First-principles data

ordered Rb$_{0.5}$Li$_{0.5}$NH$_{2}$ [Pnma] was studied in r²SCAN+rVV10, where its magnitude of the Li quadrupole coupling constant equals 0.083 MHz and its maximum lithium nuclear quadrupole resonance (NQR) frequency equals 0.042 MHz.

Within r2SCAN, In1 Sr3 Zn2 [P4/mmm] is found to have a magnitude of the In quadrupole coupling constant of 133 MHz and a maximum indium nuclear quadrupole resonance (NQR) frequency of 22.1 MHz.

Within r2SCAN, SrAg3Ge [I4mm] is found to have a magnitude of the Ge quadrupole coupling constant of 21.4 MHz and a maximum germanium nuclear quadrupole resonance (NQR) frequency of 3.56 MHz.

Within r2SCAN, Ge4 Rh5 Sr2 [Fmmm] is found to have a magnitude of the Ge quadrupole coupling constant of 49.4 MHz and a maximum germanium nuclear quadrupole resonance (NQR) frequency of 7.87 MHz.

Within r²SCAN+rVV10, Ba1 Br6 Cd1 Mg1 [P$\bar{3}$1c] is found to have a magnitude of the Mg quadrupole coupling constant of 0.270 MHz, a maximum magnesium nuclear quadrupole resonance (NQR) frequency of 0.081 MHz, a Cd-site V$_{zz}$ of 0.29 ×10²¹ V/m², a quadrupole asymmetry parameter for cadmium of 0.00, a Br-site V$_{zz}$ of -14.1 ×10²¹ V/m² and a quadrupole asymmetry parameter for bromine of 0.37.

Bi1 Ga1 S6 Ti2 [P2$_{1}$/m] was studied in r2SCAN, where its magnitude of the Ga quadrupole coupling constant equals 12.2 MHz and its maximum gallium nuclear quadrupole resonance (NQR) frequency equals 6.28 MHz.

Within r2SCAN, Ca2 Pt2 Sr1 [P4/mbm] is found to have a magnitude of the Ca quadrupole coupling constant of 3.26 MHz and a maximum calcium nuclear quadrupole resonance (NQR) frequency of 0.698 MHz.

Within r2SCAN, Co3 Mn1 Te4 [P$\bar{4}$3m] is found to have a magnitude of the Mn quadrupole coupling constant of 6.49 MHz, a maximum manganese nuclear quadrupole resonance (NQR) frequency of 1.73 MHz, a Te-site V$_{zz}$ of -6.46 ×10²¹ V/m² and a quadrupole asymmetry parameter for tellurium of 0.37.

K2LiInBr6 [P21/c] was studied in r²SCAN+rVV10, where its magnitude of the Li quadrupole coupling constant equals 0.012 MHz, its maximum lithium nuclear quadrupole resonance (NQR) frequency equals 0.007 MHz, its In-site V$_{zz}$ equals 1.04 ×10²¹ V/m², its quadrupole asymmetry parameter for indium equals 0.25, its magnitude of the In quadrupole coupling constant equals 19.4 MHz and its maximum indium nuclear quadrupole resonance (NQR) frequency equals 3.22 MHz.

Within r2SCAN, Ag1 N1 V1 Zr2 [P4/mmm] is found to have a magnitude of the V quadrupole coupling constant of 13.3 MHz, a maximum vanadium nuclear quadrupole resonance (NQR) frequency of 2.84 MHz, an Ag-site V$_{zz}$ of -1.36 ×10²¹ V/m², a quadrupole asymmetry parameter for silver of 0.00, a N-site V$_{zz}$ of -0.50 ×10²¹ V/m² and a quadrupole asymmetry parameter for nitrogen of 0.00.

Within r²SCAN+rVV10, Bi2 S1 Sr4 [I4/mmm] is found to have a magnitude of the S quadrupole coupling constant of 7.75 MHz and a maximum sulfur nuclear quadrupole resonance (NQR) frequency of 3.87 MHz.

Within r2SCAN, Mg1 Mn1 Sb1 [Pnma] is found to have a magnitude of the Mn quadrupole coupling constant of 15.3 MHz, a maximum manganese nuclear quadrupole resonance (NQR) frequency of 4.42 MHz, a Sb-site V$_{zz}$ of 6.82 ×10²¹ V/m², a quadrupole asymmetry parameter for antimony of 0.37, a magnitude of the Sb quadrupole coupling constant of 89.6 MHz and a maximum antimony nuclear quadrupole resonance (NQR) frequency of 26.2 MHz.

Ba1 Pd1 Zn3 [Cmcm] was studied in r2SCAN, where its magnitude of the Pd quadrupole coupling constant equals 144 MHz and its maximum palladium nuclear quadrupole resonance (NQR) frequency equals 42.2 MHz.

Within r²SCAN+rVV10, Y6Ge2AsTe3 [C2/m] is found to have a magnitude of the As quadrupole coupling constant of 7.52 MHz and a maximum arsenic nuclear quadrupole resonance (NQR) frequency of 4.14 MHz.

Within r2SCAN, Ca6 Cr1 N5 [P6$_{3}$/mcm] is found to have a magnitude of the Cr quadrupole coupling constant of 27.6 MHz and a maximum chromium nuclear quadrupole resonance (NQR) frequency of 15.8 MHz.

Ag7 In1 Sr2 [P$\bar{4}$m2] was studied in r2SCAN, where its magnitude of the In quadrupole coupling constant equals 148 MHz and its maximum indium nuclear quadrupole resonance (NQR) frequency equals 24.7 MHz.

Mg3Rh3Ga2B [P-62m] was studied in r2SCAN, where its magnitude of the B quadrupole coupling constant equals 0.506 MHz and its maximum boron nuclear quadrupole resonance (NQR) frequency equals 0.253 MHz.

Within r2SCAN, ZrTiCo2Ir2Zn2 [P-4m2] is found to have a magnitude of the Co quadrupole coupling constant of 6.94 MHz and a maximum cobalt nuclear quadrupole resonance (NQR) frequency of 1.38 MHz.

Within r2SCAN, CaBiMgO4 [Imma] is found to have a magnitude of the Bi quadrupole coupling constant of 270 MHz, a maximum bismuth nuclear quadrupole resonance (NQR) frequency of 43.3 MHz, a Mg-site V$_{zz}$ of -0.72 ×10²¹ V/m², a quadrupole asymmetry parameter for magnesium of 0.22, a magnitude of the Mg quadrupole coupling constant of 3.47 MHz and a maximum magnesium nuclear quadrupole resonance (NQR) frequency of 1.03 MHz.

Ca1 Co1 In4 [Cmcm] was studied in r2SCAN, where its magnitude of the Co quadrupole coupling constant equals 49.8 MHz and its maximum cobalt nuclear quadrupole resonance (NQR) frequency equals 9.70 MHz.

Cl6 Li1 Pu1 Sr1 [P$\bar{3}$1c] was studied in r²SCAN+U, where its magnitude of the Sr quadrupole coupling constant equals 2.55 MHz, its maximum strontium nuclear quadrupole resonance (NQR) frequency equals 0.424 MHz, its Cl-site V$_{zz}$ equals -4.22 ×10²¹ V/m², its quadrupole asymmetry parameter for chlorine equals 0.91, its magnitude of the Cl quadrupole coupling constant equals 8.34 MHz and its maximum chlorine nuclear quadrupole resonance (NQR) frequency equals 4.71 MHz.

Within r2SCAN, As1 Ca2 P1 Zn1 [Cmc2$_{1}$] is found to have a magnitude of the As quadrupole coupling constant of 91.0 MHz, a maximum arsenic nuclear quadrupole resonance (NQR) frequency of 52.3 MHz, a P-site V$_{zz}$ of -4.55 ×10²¹ V/m² and a quadrupole asymmetry parameter for phosphorus of 0.68.

Al2 Ta1 Ti5 [Pbam] was studied in r2SCAN, where its magnitude of the Al quadrupole coupling constant equals 0.353 MHz and its maximum aluminum nuclear quadrupole resonance (NQR) frequency equals 0.096 MHz.

Within r2SCAN, Bi1 Pd1 Pt1 [C2/m] is found to have a magnitude of the Bi quadrupole coupling constant of 56.0 MHz and a maximum bismuth nuclear quadrupole resonance (NQR) frequency of 8.74 MHz.